HISS + one-dimensional multiphonon theory with HSE06 coupling gives a Ti–vacancy defect pair (Ti_Ga–v_O) in monoclinic Ga2O3 (Ga site with 6 O neighbours at a mean 2.00 Å and O site with 4 Ga neighbours at a mean 2.01 Å, magnetic moment 0 μ_B at q = +3 and 1 μ_B at q = +2) (remark: one charge is never the lowest (negative U); the pair isn't bound at some charges; from an extrapolated curve; other routes probably dominate; such values missed their lab check badly, and real capture can be far faster) an electron capture cross section by direct multiphonon emission at 300 K for the defect in charge state +3 of 3.7e-19 cm².

HISS + one-dimensional multiphonon theory with HSE06 coupling gives an O self-interstitial (O_i) in m-ZrO2 (total spin moment of 1 μB in the -1 charge state and 0 μB in the -2 charge state) (remark: one charge is never the lowest (negative U); such values missed their lab check badly, and real capture can be far faster) an electron capture cross section by direct multiphonon emission at 300 K for the defect in charge state -1 of 6e-20 cm².

r2SCAN + one-dimensional multiphonon theory with HSE06 coupling predicts that Ga on P's site in zinc-blende GaP (F-43m) (net spin 2 μB at charge 0 and 1 μB at charge -1) (remark: the spin is unsure; from an extrapolated curve; other routes probably dominate; such values missed their lab check badly, and real capture can be far faster) has a σp(T = 300 K) for direct multiphonon capture of a hole at a defect of charge -1 of 1.4e-16 cm².

DD-r2SCAN + one-dimensional multiphonon theory with HSE06 coupling gives a Si–vacancy defect pair (Si_As–v_As) in ZB GaAs (spin state with total moment 1 μB for defect charge -1 and 0 μB for defect charge -2, metastable form of the defect at charge -1) (remark: one charge is never the lowest (negative U); the pair isn't bound at some charges; one vibration describes it poorly; such values missed their lab check badly, and real capture can be far faster) an electron capture cross section by direct multiphonon emission at 300 K for the defect in charge state -1 of 1.3e-15 cm².